formula, system, theory, remark, net growth per cycle (GPC) of Co at 100 °C [atoms/nm²], net growth per cycle (GPC) of Si at 100 °C [atoms/nm²]
"thermal ALD of CoSi2 on Si-terminated CoSi2(111) from CoCp(CO)2, then Si2Cl6, then H2", "doses: 10 Pa for 2 s then 100 Pa for 10 s then 100 Pa for 10 s, with 5 s purges", a mean-field microkinetic model on rev-vdW-DF2 (worse than guessing on published processes), "this model missed its lab check; growth from the precursor alone may be false; the model has no sink for the precursor's carbon, so any that stays limits growth; no growth of CoSi2, with solid SiO2 favoured; that may be false, as this functional puts deposition too far uphill", 0.00, 0.00